O dangling bond (backed by one Hf) with F in place of the O near the interface of amorphous HfO2 on monolayer WS2, 2.0 Å into the amorphous HfO2 from interface 1 by HISS (remark: one site in one model; shallow levels aren't counted) → stable charge across the gap of monolayer WS2 0.00 e